Simulation summary

1. VSiGe (P3_112, trigonal): RPA@r²SCAN energy of mixing from VSi2 and VGe2 in the P6422 structure 28.42 meV/atom